Simulation summary

DFT-PBEsol predicts that CuSr2Ba (No. 99) (remark: without LO-TO splitting) has a maximum zone-center phonon frequency (no LO-TO splitting) of 112 cm^-1.

HSEsol predicts that MgSc2HfO6 (R-3) has a mean atomic volume of 11.9 Å³ per atom.

WC gives AlCuRh (No. 164) a mean density of states in a window of roughly ±0.2 eV centred on EF of 0.491 states/eV per atom.

DFT-PBEsol gives InBSb2 (P-4m2) a ρλ perpendicular to the c-axis of 95.01 10⁻¹⁶ Ω m², a ρλ product along [001] of 110.8 10⁻¹⁶ Ω m², a Poisson's ratio (Voigt–Reuss–Hill average) of 0.304, an empirically predicted hardness HV of 4.229 GPa, a polycrystalline P-wave velocity of 4.056 km s⁻¹ and a shear sound speed (polycrystalline) of 2.152 km s⁻¹.